AlB2AsO6 (C2) by r²SCAN → bulk modulus B 36 GPa
WNi3 (Pmmn) by r²SCAN → bulk modulus B 273 GPa
YbNiC2 (Amm2) by r²SCAN → bulk modulus B 141 GPa
BaAgSb (P63/mmc) by r2SCAN+rVV10 → bulk modulus B 46 GPa